(0001) InAcCa surface [P63/mmc] | DFT (PBEsol) | specific surface energy 0.8 J m⁻²
(11-1) Tl8Ba surface [I4/mmm] | r2SCAN+rVV10 | work function 3.2 eV
MoV3O6 [R32], neutral vacant Mo site | r2SCAN meta-GGA | vacancy-induced change in total magnetic moment 0.00 μ_B
ZrRa2S4 [I4/mmm] | HSE06 hybrid DFT | theoretical band gap Eg 1.5 eV